Computed values

When Cl diffusion along the coincidence interface of Rh(111) with N-terminated WC-type TaN(0001) (matched at 16:13 surface cells, rotated by 13.9°, TaN strained by 1.5% and 1.5%) is calculated with r2SCAN (remark: this method missed its lab check; an idealized interface), the Cl–V pair migration energy along [1̄01] (Rh sites) is 2.00 eV and the Cl–V pair migration energy along [12̄1] (Rh sites) is 2.00 eV.

When Al_4 on OH-covered monoclinic HfO₂(1̄11) (terminal OH: 2.3 nm⁻², bridging OH: 2.3 nm⁻²) (lowest-energy geometry found, no chemical reaction with the support) is calculated with r²SCAN+rVV10 (remark: this method missed its lab check; rests on an intact structure that is metastable against reacting with the surface), the binding energy of one atom to the rest of the adsorbed cluster, relative to an isolated adatom (positive if bound) is 0.71 eV and the energy required to break up into separate 2- and 2-atom clusters on the surface is 1.48 eV.

We ran one-shot HSE06 on r²SCAN+rVV10 orbitals and geometries on a freestanding (001)-oriented film of GeO₂ in the α-PbO₂ structure (Pbcn, 6 cation layers thick) (planes indexed in a 4.3 × 5.3 × 4.8 Å lattice, (2×1) surface mesh, loading of 5 H₂O/46 Å² on each face) (remark: this method missed its lab check; some molecules are loosely bound and turn easily; sensitive to the arrangement of H; the k-mesh can miss a band edge) and found that its IP (bulk VBM, average of both sides) is 8.17 eV.

When Al diffusion along the coincidence interface of Mo(110) with β-Si3N4(0001) (matched at 15:2 surface cells, rotated by 19.5°, Si3N4 strained by 3.6% and 1.5%) is calculated with RPBE (remark: the same calculation in r2SCAN missed its lab check; an idealized interface), the Q ∥ [1̄11] (incl. any defect formation) is 3.39 eV, the Q ∥ [11̄2] (incl. any defect formation) is 3.39 eV, the change in diffusion activation energy from bulk to boundary (direction of lowest activation energy) is -0.60 eV and the Qgb − Qv + E_seg (minimum over directions, E_seg < 0 for segregation) is -0.94 eV.

We ran RPBE on rescaled r²SCAN geometries on cleavage on the (10-10) plane of TiB2 in P6/mmm (AlB2-type structure, with a stepped cut in a cell of 3.02 × 6.45 Å) (remark: not checked against measurements) and found that its relaxed W_sep (two-surface total, lowest-energy r2SCAN geometry found) is 7.77 J/m².

When the band of the O-H stretch of hydrogen-bonded OH bonded to Si (2 modes per cell) at the reacting site before the step Hf-O-H* + AlMe3 → Hf-O-AlMe2* + CH4 (earlier: HfCl4 binds at O-H and loses Cl as HCl, then H2O replaces the grafted group's Cl with OH, releasing HCl (three times)) on α-cristobalite SiO₂(101) surface with 4.9 single silanol groups per nm² (cell area 1.6 nm²) is calculated with PBEsol (remark: such values missed their lab check in r2SCAN+rVV10), the harmonic freq. (intensity-weighted avg.) is 3069 cm-1.

We ran ωB97M-V//ωB97X-D3(BJ) on the gas-phase protolysis RhF6 + CH3CH2OH → Rh(CH3CH2O)F5 + HF (remark: this method missed its lab check on activation energies; spin-contaminated) and found that its transition-state enthalpy at 298 K relative to the separated reactants, doublet path, step 1 of 2 is -105.6 kJ mol⁻¹.

When S at the symmetric Σ5 (310)[001] tilt GB in W (bcc) (interstitial solute, areal density 3.15 nm⁻²) is calculated with PBEsol + spin-orbit coupling + Landauer transport (remark: the same calculation in r2SCAN missed its lab check on pure metals' clean boundaries; the solute changed the boundary's structure; the functionals differ widely on the added resistance; may not be converged), the RA_doped − RA_clean is 0.19 fΩ m², the ASR (area-specific resistance) is 1.43 fΩ m², the average probability of electron reflection is 53.5 % and the area-normalized Landauer conductance is 0.3754 ×10¹⁵ S/m².

When the gas-phase oxidative addition IrCl(CO)3 + SiH2Cl2 → IrH(SiHCl2)Cl(CO)3 is calculated with PW6B95-D3(BJ)//ωB97X-D3(BJ) (remark: the same calculation in ωB97M-V missed its lab check on transition metals' reaction enthalpies), the 298 K reaction enthalpy is -59.1 kJ mol⁻¹.

When the aqueous oxidation of the Ge-Ge bond of Ge(GeH3)2(OH)-GeH3 (a cluster model of germanium) by peracetic acid with HF (3 further explicit waters, etchant at 1 mol/L, its parts already together, multistep oxidation) is calculated with ωB97M-V/SMD//B3LYP-D4 (remark: this method missed its lab check), the relative electronic energy of the pre-reactive complex (separated reactants set to zero) is -48.5 kJ mol⁻¹, the electronic energy of the adduct intermediate relative to the separated reactants is -41.6 kJ mol⁻¹ and the electronic energy of the product complex relative to the isolated reactants is -424.9 kJ mol⁻¹.

We ran r²SCAN+rVV10 on a freestanding (011)-oriented Hf₀.₅Zr₀.₅O₂ thin film 8 cation layers thick, cut from the ferroelectric orthorhombic Pca2_1 phase (c is the polar axis, cation planes alternate between Hf and Zr, in-plane strain -1.5% (biaxial), nothing adsorbed) (remark: not checked against measurements; it may have no barrier to the lower form; only metastable) and found that its vacuum level on the side the polarization points toward minus that on the opposite side is -2.03 eV.

When a freestanding (001)-oriented ZrO₂ thin film 8 cation layers thick, cut from the ferroelectric orthorhombic Pca2_1 phase (polar axis ∥ c, adsorbate-free, P+ and P− faces refer to the as-cut slab) is calculated with r²SCAN+rVV10 (remark: not checked against measurements; the film left that phase as it relaxed, and what it became depends on the search), the vacuum level on the side the polarization points toward minus that on the opposite side is 0.00 eV.

We ran LAK on r²SCAN geometries on an O atom (bonded to 2 In and 1 Zn; 3.83 Å from the defect) at an O vacancy holding one H (charge +1; as H on metal; the missing O was bonded to 3 In; nearest metals In at 2.1 Å, In at 2.2 Å, In at 2.6 Å, Ga at 2.7 Å and Ga at 3.2 Å) in amorphous In-Ga-Zn-O (In:Ga:Zn = 2:1:3) (remark: such values missed their lab check; a learned potential made the glass) and found that its ¹⁷O QCC (C_Q) is 4.22 MHz.

We ran transition-state theory with Eckart tunneling on PW6B95-D3(BJ)//ωB97X-D3(BJ) on the gas-phase protolysis Pt(CH3)2(cod) + HBr → Pt(CH3)(cod)Br + CH4 (cod: 1,5-cyclooctadiene) (remark: the same calculation in ωB97M-V missed its lab check on rates) and found that its log10 k at 100 °C (high-pressure limit, k in cm³ molecule⁻¹ s⁻¹) is -17.6, its log10 k at 200 °C (high-pressure limit, k in cm³ molecule⁻¹ s⁻¹) is -16.8, its log10 k at 300 °C (high-pressure limit, k in cm³ molecule⁻¹ s⁻¹) is -16.3 and its log10 k at 400 °C (high-pressure limit, k in cm³ molecule⁻¹ s⁻¹) is -15.9.

We ran PBEsol on r²SCAN+rVV10 geometries on a shorted capacitor of polar (Pca21) Hf0.5Zr0.5O2 (001) between W(110) electrodes (8 cation planes thick, ordered alloy, bcc W strained to fit the film, abrupt single-domain model, polarization counted from cubic fluorite, with W in place of all the outermost cations and 1 O added for each outermost cation at its top interface, polarized away from the top interface) (remark: not checked against measurements; the film became distorted at an interface) and found that its n-type Schottky barrier shift at the top interface with respect to the stoichiometric case is 0.84 eV.

We ran r²SCAN+rVV10 on rescaled rev-vdW-DF2 geometries on Si/Ti-terminated TiSi(210) with one Ti atom 3.1 Å below the surface replaced by Nb (cell axes ordered b < c < a) (remark: the same calculation in rev-vdW-DF2 missed its lab check on pure metals) and found that its Nb-for-Ti substitution energy vs. solid niobium and titanium is 0.12 eV and its energy of segregation from the corresponding site 5.1 Å deep to this site (negative if favorable) is -0.09 eV.